Calculated properties

compound; space group; system; theory; result
Ta3Ba4NaO12; Im-3m; +3% shear, axes [110] and [001]; HSEsol+SOC; theoretical energy band gap 4.4 eV
Ni6HfGe4; P-6m2; -; PET-OMat-S (machine-learned potential); "elastic constant C44 68.95 GPa; ν_VRH 0.350; v_L (polycrystal) 5.045 km s⁻¹; S-wave velocity of the polycrystalline material 2.422 km s⁻¹; θ_D from the mean sound velocity 342.2 K"
Pt9Zr2Mg; P4/mmm; biaxial ε_∥ = +1%, (110) plane; HSEsol; "density of states within about 0.4 eV of the Fermi energy 0.423 states/eV per atom; strain energy per atom 4.191 meV atom⁻¹; mean in-plane stress σ_∥ (positive = tensile) 4.285 GPa"
Cr3La2Si; P63/mmc; -; MS0; theoretical energy band gap 0.0 eV